Calculated properties

Pb5Se4Te [R3m]
functional: r²SCAN
mass per unit volume: 6.211 g/cm3
mean NN distance: 2.884 angstrom
unit cell dimension a: 4.234 angstrom
lattice parameter c: 76.42 angstrom
average nearest-neighbor distance at the 4-coordinate Pb site: 3.055 angstrom

K2PuCl6 [P-3m1]
functional: PET-OMat-S (machine-learned potential)
second-order elastic constant C11: 22.96 GPa
second-order elastic constant C12: 8.49 GPa
second-order elastic constant C13: 4.06 GPa
second-order elastic constant C33: 15.33 GPa
second-order elastic constant C44: -4.10 GPa

In2CaSiO6 [Cc], -3.6% biaxial strain in the (001) plane
functional: r²SCAN
volume per atom: 12.5 Å³ per atom

Cr2TaNbC4 [R3m], R3m order with 30% unlike pairs
functional: GAM
electronic DOS in a window of about ±0.4 eV centered on the Fermi energy: 0.431 states/eV per atom
electron spin polarization in an energy window around E_F: 35.14 %
maximum local spin moment: 2.368 μ_B